DFT results

D022 VAl3, +2.4% biaxial strain in the (001) plane by DFT (r2SCAN) => lowest optical phonon at the zone centre (negative if imaginary) 218.8 cm⁻¹
TiMoRe2 (Fm-3m), -2% biaxial strain in the (110) plane by PET-OMat-S (machine-learned potential) => lowest optical phonon at the zone centre (negative if imaginary) 169.8 cm⁻¹
Ni-Ga compound Ni3Ga (Pm-3m, No. 221) by DFT (PBE) => lowest optical phonon at the zone centre (negative if imaginary) 170.8 cm⁻¹
strontium hafnium lead oxide Sr2HfPbO6 (Pmm2, No. 25) by MACE-MPA-0 (machine-learned potential) => lowest optical phonon at the zone centre (negative if imaginary) -46.37 cm⁻¹